formula; space group; case; functional; remark; result
SrLaFeSnO6; Pc, no. 7; Al_Sn, 1/4 substitution; r2SCAN; not the ground state; "net spin magnetic moment per cell 19 Bohr magnetons; largest local magnetic moment (spin contribution) 3.936 Bohr magnetons"
delafossite CuInO2; R-3m, no. 166; Au_In, 1/7 substitution; TASK; -; "net spin magnetic moment per cell 2 Bohr magnetons; largest local magnetic moment (spin contribution) 0.728 Bohr magnetons"
Fe2GaSi; P4/mmm, no. 123; Zn_Si, 1/8 substitution; HISS; doubtful; net spin magnetic moment per cell 18.76 Bohr magnetons
CuAlF6; R-3, no. 148; V_Cu^0, supercell of 32 atoms; PBEsol; -; "net spin magnetic moment per cell 8.998 Bohr magnetons; largest local magnetic moment (spin contribution) 1.098 Bohr magnetons"
melilite-type Ba2CuGe2O7; -; N_O (next to 2 Ge), 1/28 substitution; r2SCAN+rVV10; -; "net spin magnetic moment per cell 5 Bohr magnetons; largest local magnetic moment (spin contribution) 0.717 Bohr magnetons"
fluorite NpO2; -; Ta_Np, 1/8 substitution; LDA+U; -; "net spin magnetic moment per cell 22 Bohr magnetons; largest local magnetic moment (spin contribution) 3.606 Bohr magnetons"
RbCl2; I4/mmm, no. 139; Se_Cl (6-fold site), 1/20 substitution; r2SCAN; -; "net spin magnetic moment per cell 1 Bohr magnetons; largest local magnetic moment (spin contribution) 0.398 Bohr magnetons"
CuBC4N4; P-43m, no. 215; Al_N, 1/16 substitution; LDA; -; "net spin magnetic moment per cell 2 Bohr magnetons; largest local magnetic moment (spin contribution) 0.744 Bohr magnetons"
CaNi4O8; R-3m, no. 166; F_O (site 1 of 2), 1/16 substitution; r2SCAN; -; "net spin magnetic moment per cell 5 Bohr magnetons; largest local magnetic moment (spin contribution) 1.666 Bohr magnetons"
HFeO2; P1, no. 1; Zn_Fe (site 2 of 2), 1/16 substitution; EV93; -; "net spin magnetic moment per cell 2.008 Bohr magnetons; largest local magnetic moment (spin contribution) 3.874 Bohr magnetons"
TiC2O6; P21/c; B substituting for C, 25% B; LDA; -; "net spin magnetic moment per cell 1 Bohr magnetons; largest local magnetic moment (spin contribution) 0.257 Bohr magnetons"
MgCdZnSe3; P3m1, no. 156; Al_Zn (site 2 of 2), 1/6 substitution; r2SCAN+D3(BJ); doubtful: the moment doesn't fit the electron count, so bands are partly filled on this k-mesh; "net spin magnetic moment per cell 0.548 Bohr magnetons; largest local magnetic moment (spin contribution) 0.037 Bohr magnetons"
ringwoodite (Mg2SiO4); -; Au_Si, 1/8 substitution; PBEsol; -; "net spin magnetic moment per cell 3 Bohr magnetons; largest local magnetic moment (spin contribution) 0.960 Bohr magnetons"
MoO3; Pnna, no. 52; F_i^0, supercell of 32 atoms; HSE06; doubtful; "net spin magnetic moment per cell 0.000 Bohr magnetons; largest local magnetic moment (spin contribution) 0.153 Bohr magnetons"
monazite LaPO4; -; F_O (site 2 of 4), 1/16 substitution; PBEsol+D3; -; "net spin magnetic moment per cell 1 Bohr magnetons; largest local magnetic moment (spin contribution) 0.348 Bohr magnetons"
MgAgAs-type TiPtGe; -; Mo_Ti, 1/8 substitution; r2SCAN; -; "net spin magnetic moment per cell 2 Bohr magnetons; largest local magnetic moment (spin contribution) 1.379 Bohr magnetons"